DFT results

SiMe3(NEt2) adsorbed on Si(100)-(2×1), with one H on each dimer atom, coverage 0.85 per nm², intact; rev-vdW-DF2//r2SCAN+rVV10 (remark: not checked against measurements); adsorption energy (negative if bound): -0.56 eV
low-density amorphous InGaZnO4 (5.24 g/cm³), O atom (bonded to 2 Ga and 1 Zn at 1.86 to 2.00 Å), quenched sample no. 2, free of defects; DFT (r2SCAN) (remark: such values missed their lab check; a learned potential made the glass); quadrupole coupling C_Q of ¹⁷O: -2.21 MHz; field-gradient asymmetry η: 0.68
a-SiO2 with an OH site density of 4.1 sites/nm², reaction O-H* + PH2(tBu) → O-PH(tBu)* + H2 (PH2(tBu) = (tert-butyl)phosphine), 1.45 nm² surface unit cell; r2SCAN+rVV10 (remark: one patch of a glass that a learned potential made; the slab has a lower form); Bader charge of the reacting O atom at the transition state: -1.44 e; Bader charge of the reacting P atom at the transition state: 1.40 e
β-Si3N4(0001) surface with OH and NH densities of 6.0 and 6.0 nm⁻², respectively, bis(cyclopentadienyl)dihydridomolybdenum adsorbed, in-plane cell area 1.50 nm², pressure of the gas 10 Pa; transition-state theory on HSE06-D3(BJ)//r2SCAN+rVV10 (remark: not checked against measurements; the slab has a lower form); log10 of the equilibrium fractional coverage by the intact molecule, ignoring reactions (250 °C): -5.3